Simulation summary

According to r²SCAN+rVV10 with HSE06 band edges, a substitutional selenium impurity at the sulfur site (Se_S) in Tl4SiS4 [Cc] (site 4a at 0.35 0.35 0.63) (remark: further charges may be stable) has a (2+/0) thermodynamic transition level above the valence band edge of 0.01 eV and a (2+/0) thermodynamic transition level below the conduction band edge of 2.44 eV.
According to r²SCAN with HSE06 band edges, a phosphorus-on-silicon antisite (P_Si) in MgSiP2 [Pna21] (in the growth that favours it most) (remark: further charges may be stable) has a defect formation energy ΔH_D,q (q = +1, E_F = E_V) of -0.24 eV, a defect formation energy ΔH_D,q (q = 0, E_F = E_V) of 1.58 eV and a defect formation energy ΔH_D,q (q = -1, E_F = E_V) of 3.34 eV.